compound, system, theory, remark, result
otherwise H-terminated 4H-SiC(0001) with bilayer steps, "reaction H2(g) + Cl* → H* + HCl(g) (exchange with a surface group; the two bonds swap partners) at a surface C atom at a step's edge, H bonded to a neighbouring C, A = 2.62 nm² per cell", RPBE//r²SCAN+rVV10, not checked against measurements, E_ads before reaction (negative = bound) 0.01 eV
polar orthorhombic (Pca21) HfO2 with Si on 6.25% of the cation sites, "(111) film at -1% biaxial strain, one quasi-random Hf30Si2O64 cell, single domain, axis 1 the long one and 3 along the polarization as counted from fluorite", r²SCAN+rVV10, -, clamped-ion piezoelectric constant e33 0.52 C/m2; ionic contribution to the piezoelectric coefficient e33 -2.20 C/m2; clamped-ion elastic constant C33 485 GPa
gas-phase dissociative electron attachment e⁻ + Si(NMe2)(OEt) → Si(OEt) + NMe2⁻, -, r²SCAN-D4//ωB97X-D3(BJ), not checked against measurements, thermodynamic energy threshold E_thr at 0 K 3.32 eV
Mn at the Σ5 (210)[001] symmetric tilt grain boundary in fcc Cu, "substituting on the most open Cu site, one solute atom per 0.86 nm²", DFT-r2SCAN, this method missed its lab check, segregation energy relative to a substitutional site in bulk Cu (negative = favorable segregation) -0.30 eV
adsorbate-free Mo(110), "F atom (bonded to C; F-C 1.34 Å; one of 3 alike) of intact adsorbed hexafluoroacetylacetone (enol), surface coverage 0.89 nm⁻²", r²SCAN on r²SCAN+rVV10 geometries, -, "ground-state QTAIM charge of F -0.67 e; QTAIM charge of F in the presence of the core hole, including the hole's charge 0.04 e; extra electrons in the adsorbate's Bader volumes with the core hole relative to the ground state (overestimate of charge transfer) 0.50; range of initial-state F 1s core-level shifts among like atoms (max − min) 0.21 eV"
reaction Pt(MeCp)(CH3)2* → Pt(CH3)2* + (MeCp)* on Si-terminated PtSi(011) (axes b < a < c), -, r²SCAN+rVV10//rev-vdW-DF2, "the same calculation in rev-vdW-DF2 missed its lab check; the barrier may be far too high, as the path may not begin at the reactant's lowest pose", forward activation barrier from the adsorbed reactant 0.67 eV
α-AlF3(01-12) carrying one AlF3 adspecies, "reaction Al* + 3 F* + 3 SiBr4(g) → AlBr3(g) + 3 SiFBr3(g) at the added Al atom (originally bonded to 5 F), cell area 1.92 nm²", HSE06-D3(BJ)//r²SCAN+rVV10, r2SCAN+rVV10 missed its lab check on which materials etch, total reaction energy per atom removed 2.37 eV
CH2NH adspecies on the Si termination of C54 TiSi2(111), -, optB88-vdW//rev-vdW-DF2, the same calculation in rev-vdW-DF2 missed its lab check, adsorption energy (negative values indicate binding) -1.72 eV; E_f [CH4(g)/NH3(g)/H2(g) reference] 0.63 eV
iPrOH adsorbed on bare anatase TiO2(101), "molecular adsorbate, areal density 0.86 nm⁻²", rev-vdW-DF2//r²SCAN+rVV10, -, E_ads (negative for stable adsorption) -1.12 eV
am-InGaZnO4, "O atom (bonded to 1 In and 3 Ga; to 3 Ga without the defect; 3.47 Å from the defect) at an O vacancy (charge +2; the missing O was bonded to 1 Ga and 2 Zn; nearest metals Zn at 2.6 Å, Zn at 2.8 Å, Zn at 2.9 Å, Ga at 2.9 Å and Ga at 3.5 Å)", DFT-r2SCAN, such values missed their lab check; a learned potential made the glass, ¹⁷O quadrupolar coupling constant C_Q 2.26 MHz; ηQ 0.72
"(OH + H)/Si0.5Ge0.5(100) (one Si–OH and one Ge–H per dimer, alternate sides of the row)", "etch step (*Ge)(*GeH)(*Si)Si(OH) + HF(g) + H2O(g) → (*Ge)(*GeH)(*Si)SiF + H2O(g) + H2O(g) (HF replacing OH, with H2O as the proton's relay), reactant geometry at Si: r(Si–O) = 1.66, r(Si–Si) = 2.36, r(Si–Ge) = 2.40 and 2.47 Å, scissile bond 1.66 Å, A_cell = 1.22 nm²", r²SCAN+rVV10, this method missed its lab check on barriers; one random arrangement of the alloy; the saddle covers only part of the step, "activation energy from the adsorbed state 0.47 eV; E(TS) − E(separated reactants) -0.87 eV; backward activation energy Ea,b (adsorbed products as reference) 0.38 eV; largest forward energy span between any two states of the reaction profile, including desorption 0.94 eV"
CH3CC on the Si-terminated (10-12) surface of NbSi2, -, RPBE//rev-vdW-DF2, the same calculation in rev-vdW-DF2 missed its lab check, formation energy referenced to gas-phase CH4 and H2 3.56 eV